When a bilayer of GaSe-type GaInSe2 (Se-In-Ga-Se from the bottom) on SnSe2 midway between AbC AbbA and AbC BccB stacking (sites lettered from the bottom, anions in capitals, strained to a common lattice) is calculated with HSE06-D3(BJ) on r2SCAN+rVV10 geometries (remark: not checked against measurements), the dipole potential step (upper vacuum relative to lower vacuum) is 301.9 mV. We ran RPBE ΔSCF on r2SCAN+rVV10 geometries on an N atom (bonded to 2 C and Hf, and to Ti of the surface; one of 2 alike) of intact adsorbed HfCp(NMe2)3 on clean C54-TiSi2(001) (surface coverage 0.64 nm⁻²) (remark: not checked against measurements; the thin slab distorts; the surface is metastable, as it has a lower form; partly dissociated, with a bond stretched by over 18%; at best metastable, as a reacted form is lower) and found that its core-level N 1s binding-energy shift (relative to N bonded to 2 C and Hf in gaseous HfCp(NMe2)3, a mean over 3 such atoms, after adding the adsorbate-free surface's work function) is -0.60 eV. When a single bromine atom on a suspended single-layer 1H-MoS2 membrane with one sulfur atom missing from its upper side is calculated with r2SCAN+rVV10 (remark: bonds of the sheet break open; the atom probably desorbs more easily than it passes), the zero-point correction to the barrier to pass through the sheet from where it lands (from above) is 0.00 eV. We ran PBEsol ΔSCF on r2SCAN+rVV10 geometries on a surface F atom (bonded to Hf; 0.5 Å below the adsorbate-free surface's top heavy atom; one of 2 alike) beside reacted SF4 (split into F3S (with no bond to the surface) and F (on Hf)) on F-terminated m-HfO2(-111) (18.3 F nm⁻²) (surface coverage 0.76 nm⁻²) (remark: its lab check passed, but had no case like this; the surface is metastable, as it has a lower form; other products may be lower) and found that its F 1s binding energy (referenced to the vacuum level of the adsorbate-free surface, calibrated to one measured line) is 691.14 eV. When the reaction N2H4(g) → NH2* + NH2* (dissociative adsorption; NH2 goes to the Ga atom and NH2 to the N atom) at two bonded surface atoms (bare Ga and bare N) on unpassivated clean GaN(10-10) surface (1.32 nm² surface cell) is calculated with rev-vdW-DF2//r2SCAN+rVV10 (remark: r2SCAN+rVV10 missed its lab check on barriers; its electronic state is in doubt), the E_a (relative to the adsorbed state) is 2.99 eV, the E_TS relative to separated reactants is 0.99 eV and the activation energy of the reverse reaction is 2.83 eV. We ran r2SCAN on substitutional Ge on the Al site at the Al-core 90° Shockley partial in AlSb in No. 216 (Burgers vector 1/6⟨112⟩, line along ⟨110⟩, glide plane (111), core structure: glide set, with the double-period reconstruction, one defect per 17.5 Å of line) (remark: this method missed its lab check in Si; includes the potential of a charged line, which depends on the cell) and found that its segregation energy to the dislocation for charge state +1, sign chosen so that positive means attraction is 1.02 eV. We ran r2SCAN+rVV10 on a gain peak (mostly the antisymmetric C-H stretch of CH3 bonded to C; the lower in wavenumber of 2 such) in the infrared difference spectrum (after less before, reacting groups only, field normal to the surface, 20 cm-1 line width) of the step ZnEt2 → ZnEt* + Et* on bare (111)-oriented Ir (cell area 1.0 nm²) (remark: not checked against measurements; noisy force constants; the product may have lower forms) and found that its increase in I_IR per cell, reported as one line of the same peak amplitude is 16 km/mol. When a Zn atom (bonded to 5 O; 3.90 Å from the defect) at an O vacancy (charge 0; the missing O was bonded to 2 In and 2 Zn; nearest metals In at 1.6 Å, In at 1.9 Å, Zn at 2.3 Å, Zn at 2.7 Å and Zn at 2.9 Å) in amorphous indium gallium zinc oxide with an atomic ratio of In:Ga:Zn = 5:1:6 is calculated with r2SCAN (remark: such values missed their lab check; a learned potential made the glass; the sign means little, as η is near 1), the ⁶⁷Zn quadrupole coupling C_Q (eQV_zz/h) is -13.8 MHz and the EFG tensor asymmetry is 0.99.